{"formula": "amorphous InGaZnO4 generated with a cooling rate of 270 K/ps", "case": "In atom (neighbours O at 2.13, 2.13, 2.14, 2.16, 2.30 and 2.42 Å; nearest metal Zn at 3.01 Å), defect-free, quenched sample 4", "xc": "r2SCAN ΔSCF", "remark": "not checked against measurements; a learned potential made the glass", "In 3d core-level shift (CLS) from the mean In binding energy in the pristine film [eV]": 0.00}